Computed values

1. HfO2 (space group Pca21), vacancy of Hf, charge -1, spin 1/2, about C1 symmetry, nucleus: Hf with 7 O at 2.02 to 2.40 Å, 2.4 Å from the atom with the most spin: HSE (remark: the state is in doubt; the electron may be partly the host's own; the isotropic part lacks core polarization) principal component of A(¹⁷⁷Hf) with the smallest absolute value -1.43 MHz, ¹⁷⁷Hf HFC principal value Aii (second largest in magnitude) -4.99 MHz, ¹⁷⁷Hf A-tensor eigenvalue of largest magnitude -5.05 MHz